Computed values

Q: What does rev-vdW-DF2 give for a single Si-for-B substitution adjacent to adsorbed atomic hydrogen in a monolayer of hexagonal BN in vacuum?
A: The most stable charge with Fermi level in mid gap is 0.00 e.

Task: estimate the r²SCAN+rVV10 result for Mg_S in free-standing monolayer 2H-MoS2.
Answer: most stable charge with Fermi level in mid gap 0.00 e

Q: What does HSE06 give for substitutional Sb on the Se site in freestanding GaSe monolayer?
A: The most stable charge with Fermi level in mid gap is -1 e, the highest stable charge is 1 e and the lowest stable charge is -1 e.

Task: estimate the r²SCAN+rVV10 result for Ta_W in free-standing monolayer 2H-WS2 under 2% biaxial tensile strain.
Answer: most stable charge with Fermi level in mid gap -1 e